Crystal & Symmetry & Theory & Result \\
\hline
tetragonal Ta$_2$Nb$_2$Ru & I4/mmm & HSE06 & mean atomic volume 16.8 A^3/atom \\
tetragonal ordered RuAl$_{0.5}$Ga$_{0.5}$ & P4/mmm & r2SCAN-L & electronic density of states near the Fermi level (within about 0.4 eV) 0.817 states/eV per atom; mixing enthalpy with respect to Pm$\bar{3}$m RuAl and Pm$\bar{3}$m RuGa -3.860 meV/atom \\
BaPdSbO6 & P312, No. 149 & r2SCAN & electronic density of states near the Fermi level (within about 0.2 eV) 0.778 states/eV per atom \\
tetragonal Cd$_5$OSe$_4$ & I$\bar{4}$m2 & MACE-MPA-0+D3(BJ) (machine-learned potential) & lowest zone-center optical phonon frequency (negative if imaginary) 24.36 1/cm \\